Computed values

Crystal  Space group  Case  Method  Remark  Result
hexagonal Pt2B  P63/mmc  -  LDA  -  average volume per atom 12 Å^3/atom
monoclinic Fe2Co2Al7  C2/m  -  MACE-MPA-0 (machine-learned potential)  -  G_Hill 68.46 GPa; Young's modulus (Voigt–Reuss–Hill average) 175.5 GPa; Poisson's ratio (Hill) 0.282; longitudinal wave velocity of the polycrystalline aggregate 6.850 km s⁻¹; shear sound speed (polycrystalline) 3.776 km s⁻¹; θ_D from the mean sound velocity 530.7 K
HfSn2S6  C2/m  -  rev-vdW-DF2  -  directionally averaged hole effective mass (harmonic mean) 0.555 m₀
tetragonal FePd6Pt  P4/mmm  -  PET-OMat-S (machine-learned potential)  -  lowest zone-centre optic mode frequency (negative when imaginary) 92.75 cm^-1
orthorhombic Nb3VCr2Co2  Cmmm  -  r2SCAN+rVV10  -  average volume per atom 14 Å^3/atom
MnAu3Ga  P21/m  -  HISS  -  net magnetization 0.9 μB/atom
tetragonal lanthanum ferrite (LaFeO3)  P4mm  -  rev-vdW-DF2  -  theoretical band gap 0.7 eV
monoclinic Hg2Zn2Se3Te  C2  cell parameters taken from Cd2Zn2Se3Te  r²SCAN  -  m_e* 0.04 m₀
trigonal TlHgSbBr6  P312  -  GGA-PBEsol  -  m_e* 0.90 m₀
Ca4N2ClI  R-3m  -  PET-OMat-S+D3(BJ) (machine-learned potential)  -  lowest zone-centre optic mode frequency (negative when imaginary) 65.79 cm^-1
Ti2IrAl5  C2/m  -  r²SCAN  -  lattice parameter along the a axis 9.630 Å; lattice parameter b 5.629 Å; lattice parameter c 5.498 Å; D_calc 5.738 g/cc; average nearest-neighbour interatomic distance 2.749 Å; lattice angle β of the conventional cell 124.8 °
Ta5Mn4Ni  P4/mmm  at 16 GPa  r²SCAN  -  average volume per atom 13 Å^3/atom
tetragonal GdAgOSe  P4/nmm  -  PBEsol+U  -  m_e* 0.18 m₀
orthorhombic KHg2Cl5  Immm  -  PET-MAD-S 1.6 (machine-learned potential)  -  lowest zone-centre optic mode frequency (negative when imaginary) -71.20 cm^-1
rhombohedral Ge4Si3  R3m  -  HSEsol  -  theoretical direct band gap 1.283 eV
tetragonal Pt5CuSi  P4/mmm  cell parameters taken from Pt5AgSi  HSE  -  theoretical band gap 0.0 eV
tetragonal La5As4Bi  I4/mmm  -  WC  doubtful: it includes the strain energy of another functional's geometry  formation energy -1.4 eV atom⁻¹
hexagonal palladium monogermanide (PdGe)  P63/mmc  -  LAK  -  density of states within about 0.2 eV of the Fermi energy 0.360 states/eV per atom; average band velocity magnitude at E_F 9.205 10⁵ m/s
hexagonal Na2SeS  P63mc  +1.6% biaxial (10-10) strain at constant perpendicular cell length  GGA-PBEsol  -  theoretical band gap 0.7 eV
tetragonal CaYPd4Si2P2  P4mm  -  SG4  -  reflectivity at 589 nm 46.43 %; optical constant n at 589 nm 2.693; extinction coefficient k at 589 nm 2.544; optical constant n at 193 nm 1.889; extinction coefficient k at 193 nm 1.765
Pd5Ni2Sb  I4/mmm  -  vdW-DF-cx  -  net magnetization 0.2 μB/atom
triclinic Zr3VSi4C8  P1  -  SevenNet-l3i5 (machine-learned potential)  -  bulk modulus B 192 GPa
tetragonal NiCuAl2  P4/mmm  -  GGA-PBEsol  -  average volume per atom 12 Å^3/atom
orthorhombic SrPd2In  Pmma  (001)-plane biaxial strain: +1%  GGA-PBEsol  -  density of states within about 0.2 eV of the Fermi energy 0.414 states/eV per atom; strain energy 1.835 meV atom⁻¹; avg. in-plane stress (+ = tension) 1.328 GPa
tetragonal Mg2Ir4InGe3  P-4m2  -  HSEsol  doubtful  density of states within about 0.2 eV of the Fermi energy 0.228 states/eV per atom
M-gadolinium niobate  -  -  r²SCAN  doubtful  m_e* 1.24 m₀
tetragonal HfZrTi2Ni2Ru2  P-4m2  -  SevenNet-l3i5 (machine-learned potential)  -  lowest zone-centre optic mode frequency (negative when imaginary) -69.46 cm^-1
Mg2Cu  P-3m1  -  GGA-PBEsol  -  density of states within about 0.2 eV of the Fermi energy 0.349 states/eV per atom
orthorhombic K2PbI4  Imma  -  GGA-PBEsol  -  m_e* 0.24 m₀
tetragonal Cr2Ni3  I4/mmm  -  SevenNet-l3i5 (machine-learned potential)  -  lowest zone-centre optic mode frequency (negative when imaginary) 102.8 cm^-1
trigonal Ca2CdO3  P-3m1  -  mBEEF  -  theoretical band gap 3.0 eV
cubic PuRh3  Pm-3m  -  r²SCAN  -  density of states within about 0.2 eV of the Fermi energy 2.516 states/eV per atom; average band velocity magnitude at E_F 1.727 10⁵ m/s